DFT results

formula	system	method	remark	result
a-HfO2 with a surface OH coverage of 6.7 per nm²	bis(ethylcyclopentadienyl)ruthenium adsorbed on a full inhibitor layer of trimethoxy(propyl)silane (bound by Si(nPr)(OMe)3 + H* → SiC5H13O2* + CH4O; 2.5 per nm²), 1.19 nm² periodic slab, gas held at 10 Pa	transition-state theory on ωB97M-V//r2SCAN+rVV10	not checked against measurements; one patch of a glass that a learned potential made; with estimated vibrations	base-10 logarithm of the equilibrium fractional coverage of the intact adsorbate at 250 °C, without reactions -6.7
SiF3N(CH3)2* → N(CH3)2* + SiF3* on Si-terminated NbSi2(10-12)	-	r2SCAN+rVV10//rev-vdW-DF2	the same calculation in rev-vdW-DF2 missed its lab check; DFT didn't follow the whole path	activation barrier relative to the adsorbed reactant 0.55 eV; transition-state energy referenced to the vapour-phase reactant -0.07 eV